Calculated properties

formula, space group, functional, ordinary refractive index at 589 nm, c-axis refractive index at 589 nm
InGaThCl6, "P-31c, #163", r2SCAN+rVV10 shifted to the HSE06 gap, 1.94, 1.88